First-principles data

Formula	Space group	Theory	Formation enthalpy [eV atom⁻¹]
orthorhombic Ba1 Be2 Ge2 O7	Pmn2₁, #31	r2SCAN	-2.53
hexagonal Co1 Ga2 Ti6	P-62m, #189	PBE	-0.37